DFT results

Within hybrid DFT (HSE06), H interstitial close to the Ge(111)/GeO2 interface (2.2 Å from interface 1 in a-GeO2, bonded to 1 O for q = +1 and to 1 O for q = -1) (remark: one site in one model; a metastable level; the H stays a proton, with its electrons on the stack's own atoms; this method missed its lab check; includes rebonding) is found to have a vertical transition level relative to the Ge valence band maximum, q = -1 → 0 of 0.03 eV, an energy gained by relaxing the defect in charge state 0 from the geometry of charge state -1 of 0.47 eV and a mass-weighted structural difference between the equilibrium geometries in charge states 0 and -1 of 9.2 amu^½ Å.
Within hybrid DFT (HSE06), a single Ge vacancy in the near-interface region of SiO2 on (001)-oriented Ge (Ge side of interface 1, 4.9 Å in, site bound to 4 Ge) (remark: one site in one model; one charge is only metastable; not converged with the cell's size; this method missed its lab check) is found to have a vertical transition level relative to the Ge valence band maximum, q = -2 → -3 of 0.81 eV, an energy gained by relaxing the defect in charge state -3 from the geometry of charge state -2 of 0.12 eV, a vertical transition level relative to the Ge valence band maximum, q = -3 → -2 of 0.64 eV, an energy gained by relaxing the defect in charge state -2 from the geometry of charge state -3 of 0.06 eV and a mass-weighted structural difference between the equilibrium geometries in charge states -2 and -3 of 2.0 amu^½ Å.